{"formula": "LaScMgSn2", "sg": "I-4m2", "xc": "r2SCAN", "imaginary part of the dielectric constant due to interband transitions at 0.5 eV": 43, "imaginary part of the dielectric constant due to interband transitions at 0.75 eV": 34, "imaginary part of the dielectric constant due to interband transitions at 1 eV": 22, "imaginary part of the dielectric constant due to interband transitions at 1.25 eV": 18, "imaginary part of the dielectric constant due to interband transitions at 1.5 eV": 20, "imaginary part of the dielectric constant due to interband transitions at 2 eV": 17}